crystal & symmetry & system & method & remark & result \\
\hline
monoclinic HfO2 & - & pair made of sulfur on the oxygen site and a vacant oxygen site & PBE0 & S_O–v_O(+6) is lower with its parts further apart; S_O–v_O(+6) has rearranged away from the named sites; S_O–v_O(+6) may not be converged; the host may rearrange around S_O–v_O(+6); a level of S_O–v_O may be missing & (+6/+4) thermodynamic transition level above the valence band edge 1.04 eV \\
SrO2 & Pnma, no. 62 & (100) facet, SrO2-terminated, with SrO2 beneath, from the bulk band edges & HSE & - & electron affinity 0.54 eV \\
InGaAs2 & - & H migration by the interstitial mechanism, ordered zinc-blende, charge +1 & RPA+ on HSE06's orbitals & The program warned of gap_may_close & activation energy for migration along [0 1 0] 0.73 eV \\
vasilite (Pd16S7) & - & (110) facet, terminated by half a layer of Pd, with Pd beneath & r²SCAN & - & electron work function 5.20 eV \\
CsAuTe & Pmma, no. 51 & (011) facet, Te-terminated, with Cs beneath, from the bulk band edges & HSE & - & electron affinity 2.65 eV \\
MgZnSeS & R3m, no. 160 & vacant selenium site & r²SCAN with HSE06 band edges & - & (+2/0) thermodynamic transition level above the valence band edge 1.71 eV; (+2/0) thermodynamic transition level below the conduction band edge 1.32 eV; (0/-1) thermodynamic transition level above the valence band edge 2.76 eV; (0/-1) thermodynamic transition level below the conduction band edge 0.26 eV; (-1/-2) thermodynamic transition level above the valence band edge 2.84 eV; (-1/-2) thermodynamic transition level below the conduction band edge 0.18 eV \\
Cu2HgGeTe3S & Cm, no. 8 & - & r²SCAN+rVV10 & - & d_NN(Cu–S) 2.26 angstrom; d_NN(Ge–S) 2.29 angstrom; d_NN(Cu–Te) 2.55 angstrom; d_NN(Hg–S) 2.66 angstrom \\
YSc2Zn & Immm, no. 71 & (011) facet, Y-terminated, with Sc beneath & r²SCAN & - & electron work function 3.21 eV \\
EuBi2O4Br & P4/mmm, no. 123 & (114) facet, BiO2-terminated, with EuBr beneath & r²SCAN & - & μ_loc (topmost Eu atoms) 6.00 μ_B \\
BiHfSbO6 & P-31c, no. 163 & (10-12) facet, terminated by 2 O, with O beneath & r²SCAN & - & surface energy 0.86 J/m2 \\
theta-Al2O3 & C2/m, no. 12 & pair made of gallium on the aluminum site and the hydrogen interstitial & HSE & - & pairing energy (Ga_{Al}^0 + H_{i}^+1 ⇌ (Ga_{Al}–H_{i})^+1, positive = bound) 0.05 eV; pairing energy (Ga_{Al}^0 + H_{i}^-1 ⇌ (Ga_{Al}–H_{i})^-1, positive = bound) 0.07 eV \\
YIrGa & Pnma, no. 62 & (100) facet, Y-terminated, with Ga beneath & r²SCAN & - & mean tensile surface stress (τ_11 + τ_22)/2 1.8 N/m \\